HSE06 predicts that a pair made of a W-for-Hf substitution and an Y-for-Hf substitution (WHf–YHf) in ordered Hf0.5Zr0.5O2 (#7) (polar orthorhombic phase, Hf and Zr in alternate (001) planes, charge 0, spin 1/2, about C1 symmetry, nucleus: Zr with 7 O at 2.03 to 2.27 Å, 3.49 Å from the atom with the most spin) (remark: hardly checked against measurements for such a metal; the isotropic part is numerically unsure by about 3 MHz; the isotropic part lacks core polarization) has a smallest-magnitude principal value of the ⁹¹Zr hyperfine tensor of -7.32 MHz, a ⁹¹Zr hyperfine interaction tensor eigenvalue of second-largest magnitude of -8.01 MHz and a largest-magnitude principal value of the ⁹¹Zr hyperfine tensor of -8.67 MHz.

HSE06 gives C on O's site next to C on O's site in monoclinic ZrO2 (P21/c) (charge +1, spin 1/2, on the O site with 3 Zr at a mean 2.09 Å and the O site with 3 Zr at a mean 2.09 Å, about C1 symmetry, nucleus: Zr with 6 O at 2.06 to 2.22 Å and 1 C at 2.38 Å, 2.38 Å from the atom with the most spin) (remark: hardly checked against measurements for such a metal; much of the isotropic part may be the PAW potential's error; the isotropic part is numerically unsure by about 3 MHz; the orbital term is left out, and may be large; the isotropic part lacks core polarization) a smallest-magnitude principal value of the ⁹¹Zr hyperfine tensor of 7.71 MHz, a ⁹¹Zr hyperfine interaction tensor eigenvalue of second-largest magnitude of 14.6 MHz and a largest-magnitude principal value of the ⁹¹Zr hyperfine tensor of 16.5 MHz.